First-principles data

At the DFT (r2SCAN) level, the L12 Fe3Al(110) surface (terminated by a half layer of Fe over FeAl) shows a surface energy of 2.44 J/m².
According to r2SCAN+rVV10, the ZrSnS3(100) surface (#62) (terminated by Sn over S (out of ZrS), S, Zr (out of ZrS) and S) has a surface energy of 0.33 J/m².
According to r2SCAN+rVV10, the GeVTe6(100) surface (#12) (terminated by 2 Te over 2 Te and Te) has a surface energy of 0.18 J/m².
At the DFT (r2SCAN) level, the Ni3Sn-type MoRh3(0001) surface (terminated by MoRh3 over MoRh3) shows a surface energy of 2.54 J/m².